Simulation summary

crystal & theory & remark & result \\
\hline
Mo(NO)* on Mo(110) & rev-vdW-DF2 & a ligand is bound by another atom than usual; some starts fell apart, so it may be short-lived & shortest Mo(adsorbate)–Mo(surface) bond length 2.35 angstrom; d(N_ads–Mo_surf), shortest 2.03 angstrom; d(O_ads–Mo_surf), shortest 2.15 angstrom; Mo–O bond distance in the adsorbate 2.15 angstrom; N–O bond distance in the adsorbate 1.43 angstrom \\
Mo(NH3)F4 adsorbed on Mo/N-terminated β-Mo2N(001) & rev-vdW-DF2 & - & shortest Mo(adsorbate)–Mo(surface) bond length 2.76 angstrom; d(F_ads–Mo_surf), shortest 2.12 angstrom; d_max(Mo-F) within the adsorbate 2.06 angstrom; Mo–N bond distance in the adsorbate 2.26 angstrom; N–H bond distance in the adsorbate 1.02 angstrom \\